Calculated properties

transition-state theory on optB88-vdW//r2SCAN+rVV10 run on bare TiN(100), reaction Ru(cymene)(chd) → Ru(cymene)* + chd* (Ru(cymene)(chd) = (1,3-cyclohexadiene)(p-cymene)ruthenium) at a full inhibitor layer of butanethiol (bound by BuSH → C4H9S* + ½ H2; 5.6 per nm²), 1.78 nm² cell, gas at 10 Pa (remark: not checked against measurements; a structure isn't fully relaxed; a surface atom is drawn up, over an unknown barrier; from a constrained structure, not a true saddle; its electronic state is in doubt; the final products' energy is unknown; the inhibitors move aside, over an unknown barrier; the reference layer relaxed to a lower form; the top may be a constrained point on the way into the layer; with estimated vibrations) finished: log10 of the net turnover frequency in s⁻¹ at 150 °C, neglecting competing reactions = -100.7, log10 of the net turnover frequency in s⁻¹ at 250 °C, neglecting competing reactions = -81.9, log10 of the net turnover frequency in s⁻¹ at 350 °C, neglecting competing reactions = -69.2
transition-state theory on r2SCAN+rVV10 run on clean W(110), reaction MoOCl4 → MoOCl3* + Cl* at a full inhibitor layer of aniline (bound by aniline → C6H6N* + ½ H2; 2.7 per nm²), 1.48 nm² cell, gas at 10 Pa (remark: not checked against measurements; with estimated vibrations) finished: log10 of the net turnover frequency in s⁻¹ at 250 °C, neglecting competing reactions = -14.3, log10 of the net turnover frequency in s⁻¹ at 400 °C, neglecting competing reactions = -8.2, log10 of the net turnover frequency in s⁻¹ at 550 °C, neglecting competing reactions = -4.3
transition-state theory on optB88-vdW//r2SCAN+rVV10 run on amorphous HfO₂ surface bearing 6.7 OH groups per nm², reaction O-H* + Hf(NMe2)4 → O-Hf(NMe2)3* + HNMe2 (Hf(NMe2)4 = tetrakis(dimethylamido)hafnium) at a full inhibitor layer of dichlorodimethylsilane (bound by SiMe2Cl2 + H* → SiC2H6Cl* + HCl; 3.3 per nm²), 1.19 nm² cell, gas at 10 Pa (remark: not checked against measurements; a surface atom is drawn up, over an unknown barrier; one patch of a glass that a learned potential made; with estimated vibrations) finished: log10 of the net turnover frequency in s⁻¹ at 150 °C, neglecting competing reactions = -21.2, log10 of the net turnover frequency in s⁻¹ at 250 °C, neglecting competing reactions = -18.2, log10 of the net turnover frequency in s⁻¹ at 350 °C, neglecting competing reactions = -16.1
transition-state theory on rev-vdW-DF2//r2SCAN+rVV10 run on bare Ru(0001), reaction Ru(tmm)(CO)3 → C7H5O3Ru* + H* (by C-H scission; Ru(tmm)(CO)3 = tricarbonyl(trimethylenemethane)ruthenium) at a full inhibitor layer of butyltrihydroxysilane (bound by Si(nBu)(OH)3 → SiC4H11O3* + ½ H2; 5.1 per nm²), less one molecule per cell,, 1.57 nm² cell, gas at 10 Pa (remark: not checked against measurements; an unconfirmed saddle; assumes that the H is carried off; the reference layer relaxed to a lower form; with estimated vibrations) finished: log10 of the net turnover frequency in s⁻¹ at 150 °C, neglecting competing reactions = -14.1, log10 of the net turnover frequency in s⁻¹ at 250 °C, neglecting competing reactions = -11.7, log10 of the net turnover frequency in s⁻¹ at 350 °C, neglecting competing reactions = -10.0